Simulation summary

formula & symmetry & case & method & interatomic distance of the most elongated Si-O neighbor pair at 40% strain in tension [Å] & interatomic distance of the most elongated Si-O neighbor pair at 42.5% strain in tension [Å] & interatomic distance of the most elongated Si-O neighbor pair at 45% strain in tension [Å] \\
\hline
SiO2 & P3121 & α-quartz structure, in tension along [0001], other stresses relaxed & r²SCAN & 1.720 & 1.738 & 1.751 \\